First-principles data

BaLi2GeO4(100) (I-42m), t_film = 8.1 Å
functional: DFT-r2SCAN
ionization energy: 6.10 eV

Os6Ti2TaMg3 (Cmmm)
functional: DFT-PBEsol
bulk modulus: 195 GPa

NiPd2Co2(11-20) (R3m), t_film = 7.8 Å
functional: DFT-HSE06
remark: doubtful: the run may have ended in a false, metastable or unconverged electronic or spin state
work function: 4.35 eV

Fe5Ga (Cmmm), (100) surface, 5.9 Å film
functional: DFT-HSE06
density of states within about 0.2 eV of the Fermi level: 0.322 states/eV per atom
spin polarisation near the Fermi level: -31.87 %
largest spin moment on one atom: 3.223 μB

Li4SrBi2 (R-3m), neutral Bi vacancy, 49-atom cell
functional: DFT (LDA)
remark: doubtful
calculated widest gap near the Fermi level: 0.572 eV

AgAlS2 (P3m1), Te substituting for S (4-fold site), 12.5% Te
functional: DFT-r2SCAN
calculated widest gap near the Fermi level: 1.502 eV
calculated gap between filled and empty levels: 1.502 eV
observed: undoped AgAlS2 (chalcopyrite, I-42d): band gap = 3.13 eV

Bi2ZnSc6 (P-62m), neutral H at an interstitial site, 27-atom supercell, elemental reference states
functional: mBEEF
remark: doubtful: it includes the strain energy of another functional's geometry
formation energy: -0.84 eV

Y2SrF8(001) (C2), t_film = 5.1 Å
functional: DFT-HSE06
surface energy: 0.42 J/m2

CoSbS3 (C2/m), sheet, 2 layers
functional: rev-vdW-DF2
ionization energy: 5.38 eV

In3Cu2Co (C2/m)
functional: N12
density of states within about 0.4 eV of the Fermi level: 0.412 states/eV per atom

Sc5Ir6Sn (C2/m), Nb substituting for Sc (site 2 of 3), 1 in 10
functional: BEEF-vdW
density of states within about 0.4 eV of the Fermi level: 0.374 states/eV per atom

Ru2NpSi2(100) (I4/mmm), t_film = 4.1 Å
functional: DFT-PBEsol
remark: doubtful: the result may have an error that comes from the set-up or the analysis
largest spin moment on one atom: 3.346 μB

MnCsF4 (P4/n), Mn-site Zn, on 1 of 4 sublattice sites
functional: DFT-PBEsol
calculated widest gap near the Fermi level: 0.392 eV
calculated gap between filled and empty levels: 0.392 eV

SnGe2 (I41/amd), Sn-site In, on 1 of 10 sublattice sites
functional: DFT-r2SCAN
lattice constant a: 4.215 Å
lattice constant c: 18.09 Å
mean distance from the doped site to its 4 nearest neighbours: 2.613 Å
change in volume per atom: -0.074 %

D019 InNi3(0001), t_film = 8.3 Å
functional: HSE12s
remark: doubtful: it includes the strain energy of another functional's geometry
surface energy: 0.48 J/m2

ZnCdHgS3 (Cc)
functional: DFT-r2SCAN
bulk modulus: 65 GPa

Au5Ag2In3 (C2/c)
functional: DFT-HSE06
density of states within about 0.4 eV of the Fermi level: 0.253 states/eV per atom

Zr2Be17 (R-3m), Zr-site Y, on 1 of 4 sublattice sites
functional: r²SCAN+rVV10
density of states within about 0.4 eV of the Fermi level: 0.155 states/eV per atom

Al2In3P2As3(100) (Imm2), t_film = 4.1 Å
functional: DFT-HSE06
calculated band gap: 2.34 eV

Hg3PbSe4 (I-42m)
functional: DFT-PBEsol
remark: doubtful
mean electronic relative permittivity: 10.77
long-wavelength refractive index (mean over directions): 3.282

Al2Ga2Ca(100) (P4/nmm), t_film = 4.3 Å
functional: DFT-PBEsol
calculated band gap: 0.00 eV

Be2SSe (P-4m2), As substituting for S, 12.5% As
functional: DFT (LDA)
calculated widest gap near the Fermi level: 3.107 eV
calculated gap between filled and empty levels: 0.000 eV

HfCs2F4Cl2 (C2/m), Cl-site S, on 1 of 8 sublattice sites
functional: DFT-r2SCAN
net spin moment of the cell: 1 μB
largest spin moment on one atom: 0.714 μB

PdPtMg2 (Cmmm), neutral Mg vacancy, 32-atom supercell, elemental reference states
functional: DFT-HSE06
remark: doubtful: it includes the strain energy of another functional's geometry
formation energy: 2.56 eV

RhIr(010) (Pmmn), t_film = 11.4 Å
functional: r²SCAN+SOC
density of states within about 0.2 eV of the Fermi level: 1.127 states/eV per atom

Nb4Pt5Sn5 (I-4), neutral Sn vacancy (4-fold site), 28-atom cell
functional: DFT-PBEsol
calculated widest gap near the Fermi level: 0.274 eV
calculated gap between filled and empty levels: 0.000 eV

YHSe2 (P21/m)
functional: vdW-DF2
volume: 26.5 Å³/atom

MgZn4Se4Te (Cm), neutral Li interstitial, 30-atom cell, from the pure elements
functional: DFT-r2SCAN
formation energy: 0.84 eV

Al3Fe2Ca (Cmcm), neutral N at an interstitial site, 24-atom supercell, elemental reference states
functional: WC
remark: doubtful: it includes the strain energy of another functional's geometry
formation energy: -1.89 eV

PtRh3(100) (I4/mmm), t_film = 7.6 Å
functional: HISS
work function: 5.53 eV

CaYPd4In2 (P-6m2), Ba substituting for Ca, 1 in 4
functional: SOGGA
density of states within about 0.4 eV of the Fermi level: 0.509 states/eV per atom

thortveitite-type Mn2P2O7, Mn-site Fe, on 1 of 8 sublattice sites
functional: DFT-r2SCAN
remark: not the ground state
lattice constant a: 6.634 Å
lattice constant b: 8.565 Å
lattice constant c: 4.529 Å
mean distance from the doped site to its 6 nearest neighbours: 2.152 Å
change in volume per atom: -0.504 %